Computed values

BEEF-vdW on rescaled rev-vdW-DF2 geometries run on substitutional Zr at a top-layer Si site of the Si-terminated PtSi(011) surface, axis convention b < a < c (remark: the same calculation in rev-vdW-DF2 missed its lab check on pure metals) finished: substitution energy (Zr taken from solid Zr, Si returned to solid Si) = 0.19 eV, segregation energy (from the like site 5.1 Å deep, negative if this site is favored) = -0.14 eV
HISS run on Hf substituting for Si near the interface of orthorhombic-phase Hf0.5Zr0.5O2(100) on amorphous SiO2, 2.1 Å into the amorphous SiO2 from interface 2, at a site bonded to 4 O, Fermi level at the VBM of orthorhombic Hf0.5Zr0.5O2, against hcp Hf and Si (remark: one site in one model; includes a wider rearrangement of the stack; not converged with the cell's size; a hybrid's energy for a metal is a doubtful reference; not checked against measurements) finished: formation energy (charge +1) = -3.14 eV, formation energy (charge 0) = -0.84 eV
HSE06 run on Ge vacancy near the SiO2/Ge(001) interface, 4.9 Å on the Ge side of interface 1, site bonded to 4 Ge atoms (remark: one site in one model; not converged with the cell's size; this method missed its lab check) finished: effective correlation energy U (charge 0) = 0.39 eV, effective correlation energy U (charge -1) = 0.23 eV, effective correlation energy U (charge -2) = 0.42 eV
RPBE//rev-vdW-DF2 run on reaction MoF5(g) + 39/4 SiH2Cl2(g) → MoSi2(s) + 5/4 SiF4(g) + 13/2 SiHCl3(g) + 13/2 H2(g) (remark: this method missed its lab check, putting depositions too far uphill) finished: electronic reaction energy = -6.55 eV, reaction free energy with each gas at 1 bar (200 °C) = -7.71 eV, reaction free energy with each gas at 1 bar (300 °C) = -7.91 eV, reaction free energy with each gas at 1 bar (400 °C) = -8.12 eV
rev-vdW-DF2 run on SiMe2(NMe2)2 adsorbed on bare Al(111), non-dissociative adsorption, θ = 0.91 nm⁻² (remark: the same calculation in r2SCAN+rVV10 missed its lab check) finished: adsorption energy (negative if bound) = -0.71 eV
PBEsol on r2SCAN geometries run on OsAl (space group Pm-3m), vacancy-assisted Hf migration, on the Al sublattice, in a pair with one Al vacancy (remark: not checked against measurements; activation energies built on it missed their lab check) finished: migration barrier (in all three dimensions) = 4.27 eV, top of the highest hop in which the guest moves (above the lowest guest-vacancy pair) = 4.27 eV
HSE06-D3(BJ)//r2SCAN+rVV10 run on Si0.5Ge0.5(100) with Si–Ge heterodimers capped by OH at Si and H at Ge, on alternate sides of the row, etch step (*GeH)(*Si)2Si(OH) + HCl(g) → (*GeH)(*Si)SiCl(OH) + *SiH (HCl breaking the Si-Si back bond), initial-state d(Si–O) = 1.66 Å, d(Si–Si) = 2.35, 2.37 Å, d(Si–Ge) = 2.47 Å, 1.22 nm² surface cell (remark: not checked against measurements; one random arrangement of the alloy) finished: adsorption energy before reaction (negative if bound) = -0.50 eV, reaction energy (from the separated reactants to the product) = -0.59 eV
r2SCAN+rVV10 run on bare Mo(110), band of the umbrella of CH3 bonded to Al (one mode per cell) at the reacting site after the step AlHMe2 → AlMe2* + H*, 1.1 nm² cell (remark: not checked against measurements; the product may have lower forms) finished: infrared intensity (per cell, field normal to the surface) = 3.9 km/mol
RPBE//rev-vdW-DF2 run on NH3(ads) → NH2(ads) + H(ads) on Ru(10-15) with 2.2 nm⁻² of preadsorbed trimethylenemethane, 1.35 nm² cell, tmm: trimethylenemethane (remark: the layer has a lower arrangement that the search missed; counts from the reactant's rearranged layer; the top may be too high, as its layer is in a higher form than the reactant's; the search may have missed a lower arrangement of the layer) finished: energy of the transition state less that on the clean surface, both relative to the gas = 0.05 eV
HSE06 run on O on N's site with added H near the interface of Si3N4 on the polar faces of GaN, interface 1 (Si3N4 on Ga-polar GaN(0001)), 1.4 Å into the GaN (remark: one site in one model; a metastable level; includes a wider rearrangement of the stack; this method missed its lab check) finished: transition level above valence band of GaN (+1/0) = 0.82 eV
optB88-vdW//rev-vdW-DF2 run on reaction Ti(C6H6)2(g) + 2 SiH2I2(g) → TiSi2(s) + C6H6(g) + 3 C2H2(g) + 2 H2(g) + 4 I(g) (remark: this method missed its lab check, putting depositions too far uphill) finished: electronic reaction energy = 12.40 eV, reaction free energy with each gas at 1 bar (200 °C) = 7.90 eV, reaction free energy with each gas at 1 bar (300 °C) = 7.02 eV, reaction free energy with each gas at 1 bar (400 °C) = 6.14 eV
transition-state theory on r2SCAN+rVV10 with RPBE's prefactor run on single Mn adatom at a type-A step edge (square microfacet) of Ni(111) (remark: this method missed its lab check on barriers) finished: rate per path of hopping along the step's foot (25 °C) = 3.6e+08 s⁻¹, rate per path of hopping along the step's foot (100 °C) = 2.2e+09 s⁻¹, rate per path of hopping along the step's foot (250 °C) = 1.8e+10 s⁻¹, rate per path of hopping along the step's foot (400 °C) = 5.7e+10 s⁻¹
RPBE run on adsorbed Pd monomer at a type-B step (triangular microfacet) on Hf(0001) (remark: the same calculation in r2SCAN+rVV10 missed its lab check on barriers) finished: hopping barrier on the upper terrace = 0.235 eV, barrier for descending the step by exchange, from its upper edge = 0.826 eV, Ehrlich-Schwoebel barrier by exchange (descent saddle less terrace saddle) = 0.576 eV
r2SCAN+rVV10 on r2SCAN geometries run on metallic lead (space group Fm-3m), cleavage along the (110) plane, fracture between adjacent planes of atoms initially 1.77 Å apart (remark: not checked against measurements) finished: relaxed work of separation (both faces together, in the 1×1 cell) = 0.987 J/m², rigid work of separation (both faces together, unrelaxed) = 1.213 J/m², peak traction (in rigid separation, estimated at r2SCAN's peak opening) = 5.01 GPa
r2SCAN+rVV10 run on LaAlO3 (amorphous), one Ne atom (remark: not checked against measurements; a learned potential made the glass; in some cells the top is approximate, as no saddle converged) finished: barrier to permeation (highest point of the easiest path through the glass, relative to the free gas, median over 5 cells) = 1.80 eV, barrier to permeation with zero-point energy (highest point of the easiest path through the glass, relative to the free gas, median over 5 cells) = 1.83 eV
r2SCAN run on TiAlN2 (space group I41/amd), I at a vacancy trap on the N sublattice, I next to 3 Al, 3 Ti and 10 N finished: Bader charge of I = -0.85 e, Bader volume of I = 20.2 Å³
r2SCAN+rVV10 run on hydroxyl-terminated monoclinic HfO2(-111) with 2.3 terminal and 2.3 bridged OH per nm², band of the bend of OH bonded to two Hf (the 2nd highest in wavenumber of 3 such; one mode per cell) at the reacting site after the step O-H* + Si2Cl6 → O-Si(SiCl3)Cl2* + HCl (SiCl3 = trichlorosilyl), lateral cell size 1.3 nm² (remark: not checked against measurements; the product may have lower forms) finished: infrared intensity (per cell, field normal to the surface) = 0.4 km/mol
r2SCAN+rVV10//rev-vdW-DF2 run on reaction Al(CH3)2* → Al(CH3)* + CH3* on Al/Cu-terminated η2-CuAl(001) (axes b < c < a) (remark: the same calculation in rev-vdW-DF2 missed its lab check) finished: activation barrier from the adsorbed reactant = 0.47 eV
HISS run on Si dangling bond (backed by two C and one O) with added H near the interface of SiO2 on 3C-SiC(001), 0.8 Å into the 3C-SiC from interface 1 (remark: one site in one model; shallow levels aren't counted; a lower structure may be missing) finished: stable charge across the gap of 3C-SiC = 0.00 e
r2SCAN run on zinc-blende ZnS (space group F-43m), Ir on Zn's site finished: distance from the Ir atom to its nearest neighbour, S (charge -2) = 2.32 Å, displacement of the Ir atom from the lattice site (charge -2) = 0.53 Å
HSE06 run on wurtzite gallium(III) nitride, Mn_Ga-V_Ga pair, charge 0, spin 5/2, about Cs symmetry, nucleus: N with 3 Ga at 1.92 to 1.93 Å, 3.86 Å from the atom with the most spin, mean of 2 alike (remark: may be spin-contaminated) finished: principal ¹⁴N hyperfine value (smallest in size) = -0.24 MHz, principal ¹⁴N hyperfine value (middle in size) = -0.33 MHz, principal ¹⁴N hyperfine value (largest in size) = 22.5 MHz, core-polarization part of the isotropic ¹⁴N hyperfine coupling = -7.75 MHz
r2SCAN on HSE06 geometries run on 4H-SiC (space group P63mc), vanadium (V, which isn't a vacancy) on Si's site next to interstitial H, 4H polytype, charge 0, spin 1, on the quasi-cubic site of Si, about Cs symmetry, nucleus: Si with 4 C at 1.84 to 1.89 Å, 3.12 Å from the atom with the most spin, mean of 2 alike (remark: the isotropic part lacks core polarization) finished: isotropic ²⁹Si hyperfine coupling a = -7.58 MHz, axial ²⁹Si hyperfine coupling b (A∥ = a + 2b) = -0.63 MHz
optB88-vdW on rev-vdW-DF2 geometries run on pristine Ta(110), ordered monolayer of the alkyne C20H38 (R-C≡CH → RCC* + ½ H2, R = octadecyl), 4.35 molecules/nm², 1 per cell (remark: not checked against measurements) finished: reaction energy per molecule (from the uncoated surface and the gas, negative if favourable) = -5.83 eV
rev-vdW-DF2//r2SCAN+rVV10 run on β-ZrF4(100) with one ZrF4 adunit, reaction Zr* + 4 F* + 3 CH3OH(g) → ZrF(OCH3)3(g) + 3 HF(g) at the added Zr atom (originally bonded to 6 F), lateral cell area of 1.54 nm² (remark: r2SCAN+rVV10 missed its lab check on which materials etch) finished: overall reaction energy per atom removed = 2.60 eV